monoclinic Al6PAs2Sb3 (Cm) | DFT (r2SCAN) (remark: doubtful) | hole eff. mass (directional harmonic avg.): 0.246 mₑ
trigonal strontium zinc bismuth hydride SrZnBiH (P3m1) | DFT (PBEsol) | hole eff. mass (directional harmonic avg.): 0.068 mₑ | Hill shear modulus: 29.40 GPa | Hill-averaged Young's modulus: 71.92 GPa | elastic stiffness coefficient c11: 102.5 GPa | elastic stiffness coefficient c12: 31.68 GPa
monoclinic thallium zirconium selenide Tl2ZrSe3 (P21/m) | DFT (r2SCAN) | hole eff. mass (directional harmonic avg.): 0.331 mₑ
BaSrCa2Sb2O (I4mm) | DFT (PBEsol) | hole eff. mass (directional harmonic avg.): 0.188 mₑ | Hill shear modulus: 29.38 GPa | Hill-averaged Young's modulus: 72.32 GPa | elastic stiffness coefficient c11: 90.44 GPa | elastic stiffness coefficient c12: 32.78 GPa
monoclinic W4MoS6Te4 (Cm), free-standing 2D crystal, 1L | r2SCAN+D3(BJ) (remark: doubtful) | hole eff. mass (directional harmonic avg.): 0.529 mₑ
tetragonal Na2TlPS4 (I-42m) | DFT (r2SCAN) (remark: doubtful) | hole eff. mass (directional harmonic avg.): 0.780 mₑ
monoclinic InGa5Al4P6Sb4 (C2) | DFT (r2SCAN) | hole eff. mass (directional harmonic avg.): 0.219 mₑ | mixing energy relative to In3Al2P3Sb2 and Ga3Al2P3Sb2 in the Imm2 structure: 0.436 meV per atom
Ba4Cu8TeSe7 (Pm) | DFT (r2SCAN) | hole eff. mass (directional harmonic avg.): 0.430 mₑ
triclinic barium silver fluoride BaAgF5 (P-1) | HISS (remark: doubtful) | hole eff. mass (directional harmonic avg.): 8.950 mₑ
SrAgO2 (C2/m) | N12-SX | hole eff. mass (directional harmonic avg.): 0.805 mₑ
monoclinic Rb2ScSbTe4 (P2/m) | DFT (r2SCAN) (remark: doubtful) | hole eff. mass (directional harmonic avg.): 0.567 mₑ
monoclinic In2Te5 (diindium pentatelluride) (C2/m) | DFT-LDA | hole eff. mass (directional harmonic avg.): 0.560 mₑ
rhombohedral Cs2K2CdAsP (R3m) | DFT-LDA | hole eff. mass (directional harmonic avg.): 1.142 mₑ | mixing energy relative to Cs2K2CdP2 and Cs2K2CdAs2 in the R-3m structure: 0.751 meV per atom
trigonal rubidium cadmium iridium chloride RbCdIrCl6 (P312) | TASK (remark: doubtful) | hole eff. mass (directional harmonic avg.): 3.511 mₑ
orthorhombic Rb2KOCl (Cmcm) | DFT (r2SCAN) | hole eff. mass (directional harmonic avg.): 3.793 mₑ
monoclinic InAlGa2P3As (Pm) | DFT (PBEsol) | hole eff. mass (directional harmonic avg.): 0.218 mₑ | Hill shear modulus: 41.73 GPa | Hill-averaged Young's modulus: 105.8 GPa | mixing energy relative to InGa3P3As and InAl3P3As in the Pm structure: -0.582 meV per atom | polycrystalline Poisson's ratio ν (Hill average): 0.268 | Vickers hardness predicted by an empirical model: 6.301 GPa
cubic sodium thallium aluminum fluoride NaTl2AlF6 (Fm-3m) | DFT (r2SCAN) | hole eff. mass (directional harmonic avg.): 1.125 mₑ
SnZrBr6 (C2/m), sheet, 2 layers | r2SCAN+D3(BJ) (remark: doubtful) | hole eff. mass (directional harmonic avg.): 0.292 mₑ
orthorhombic Mg2Cd3S4Se (Imm2) | DFT (r2SCAN) (remark: doubtful) | hole eff. mass (directional harmonic avg.): 0.534 mₑ
Au2O3 (Fdd2) | DFT (PBEsol) | hole eff. mass (directional harmonic avg.): 2.035 mₑ
trigonal RaPbTeO6 (P312) | HSE12s (remark: doubtful) | hole eff. mass (directional harmonic avg.): 3.139 mₑ
Ag2SiTe3 (Cc) | DFT (r2SCAN) | hole eff. mass (directional harmonic avg.): 0.209 mₑ
tetragonal barium strontium calcium oxide BaSr2CaO4 (P4/mmm) | LDA (VWN) | hole eff. mass (directional harmonic avg.): 0.830 mₑ
monoclinic Sn2Ge4Te5S (Pm) | DFT (r2SCAN) (remark: doubtful: the gap is so narrow that the bands may be inverted) | hole eff. mass (directional harmonic avg.): 0.303 mₑ
Sc3Ga5N8 (I-4m2) | DFT (PBEsol) | hole eff. mass (directional harmonic avg.): 1.511 mₑ | Hill shear modulus: 60.95 GPa | Hill-averaged Young's modulus: 162.9 GPa | ω_max(Γ) of the simulation cell: 666.0 1/cm | median photon energy hν for optical transitions: 5.918 eV | mixing energy relative to ScN and GaN in the F-43m structure: 80.88 meV per atom
monoclinic Au2HgSiSTe3 (Cm) | optPBE-vdW (remark: doubtful) | hole eff. mass (directional harmonic avg.): 0.175 mₑ
HfTiSnS6 (Cm), sheet, 1 layer | DFT (r2SCAN) | hole eff. mass (directional harmonic avg.): 0.398 mₑ
monoclinic RbCdBiBr2Cl4 (C2) | DFT (r2SCAN) | hole eff. mass (directional harmonic avg.): 4.048 mₑ | mixing energy relative to RbCdBiBr6 and RbCdBiCl6 in the P312 structure: -1.122 meV per atom
CsRhSeS (R3m) | DFT (r2SCAN) (remark: doubtful) | hole eff. mass (directional harmonic avg.): 1.013 mₑ
orthorhombic Al5P2As3 (Imm2) | DFT (PBEsol) | hole eff. mass (directional harmonic avg.): 0.395 mₑ
monoclinic Ba2Bi2O2Te3 (C2/m) | r2SCAN+D3(BJ) (remark: doubtful) | hole eff. mass (directional harmonic avg.): 0.328 mₑ
tetragonal potassium silver vanadium oxide KAg2VO4 (I-42m) | DFT-LDA | hole eff. mass (directional harmonic avg.): 1.144 mₑ